First-principles data

HSE06 + SOC gives electron transport in C₄H₁₄CaN₂O₇ (No. 2) a peak relaxation-time-normalized power factor at 300 K of 6.4 ×10¹⁰ W/(m K² s), a peak relaxation-time-normalized power factor at 600 K of 9.3 ×10¹⁰ W/(m K² s) and a peak relaxation-time-normalized power factor at 900 K of 11 ×10¹⁰ W/(m K² s).